First-principles data

Task: estimate the r²SCAN result for NbMoCu6 (P-6m2) (at 8 GPa).
Answer: density of states within about 0.2 eV of the Fermi energy 0.810 states/eV per atom

Q: What does GGA-PBE give for TiFeAs (P-62m)?
A: The density of states within about 0.2 eV of the Fermi energy is 0.622 states/eV per atom, the spin polarization around the Fermi energy is -23.24 % and the largest atomic spin magnetic moment is 1.409 μ_B.

Q: What does r²SCAN give for TaTiPb₂O₆ (P4/mmm)?
A: The density of states within about 0.2 eV of the Fermi energy is 0.289 states/eV per atom.

Q: What does r²SCAN give for NiIrSi₂ (Pmm2) (biaxially strained by +2% in the (001) plane, cell otherwise fixed)?
A: The density of states within about 0.2 eV of the Fermi energy is 0.282 states/eV per atom and the avg. Fermi velocity vF is 5.528 10⁵ m/s.

Task: estimate the GGA-PBE result for L10 ZnPt (P4/mmm) (under biaxial strain of -1.2% in the (001) plane).
Answer: density of states within about 0.2 eV of the Fermi energy 0.240 states/eV per atom, avg. Fermi velocity vF 11.03 10⁵ m/s, elastic strain energy 2.047 meV/atom and mean in-plane stress σ∥ (positive = tensile) -1.864 GPa

Q: What does GGA-PBE give for ZrHf₄CN₄ (R3m) (+2.4% strain applied along the [11̄00] axis)?
A: The density of states within about 0.2 eV of the Fermi energy is 0.302 states/eV per atom, the elastic strain energy is 7.218 meV/atom and the uniaxial normal stress (compression negative) is 8.229 GPa.

Q: What does LDA give for TiCsSSe (Pmm2)?
A: The density of states within about 0.2 eV of the Fermi energy is 0.815 states/eV per atom, the avg. Fermi velocity vF is 1.445 10⁵ m/s, the spin polarization around the Fermi energy is 60.93 % and the largest atomic spin magnetic moment is 0.614 μ_B.

Measurements on Mn (α, I-43m) find an ordered moment of 0.5 μB (for Mn, neutron diffraction).
Task: estimate the r²SCAN result for Mn (Im3̄m) (remark: not the ground state).
Answer: density of states within about 0.2 eV of the Fermi energy 1.875 states/eV per atom, avg. Fermi velocity vF 2.402 10⁵ m/s, spin polarization around the Fermi energy 78.60 % and largest atomic spin magnetic moment 1.175 μ_B